InGaZnO4 (space group P2/m), Ag on Ga's site, with its cations ordered, net spin 1 μB at charge +1 and 0 μB at charge 0
functional: HSE06 hybrid DFT
remark: such energies were too low in their lab check
vertical emission energy for recombination of a conduction band electron with the defect in charge state +1: 1.85 eV
vertical photoionisation energy for hole release from charge state +1: 1.17 eV

amorphous SiO$_{2}$ with 4.1 OH per 100 Å² of surface, reaction O-H* + Ru(acac)2(CO)2 → O-Ru(acac)(CO)2* + Hacac (Ru(acac)2(CO)2 = bis(acetylacetonato)dicarbonylruthenium) at a full inhibitor layer of acetic acid (bound by AcOH + OH* → C2H3O2* + H2O; 3.4 per nm²), lateral cell area: 1.45 nm²
functional: r2SCAN+rVV10
remark: not checked against measurements; from a constrained structure, not a true saddle; one patch of a glass that a learned potential made; other bonds change too; the slab has a lower form
transition-state energy referenced to the reactants at infinite separation: 1.22 eV
inhibitor-induced shift in transition-state energy (inhibited minus uninhibited surface, each at its best site): 1.43 eV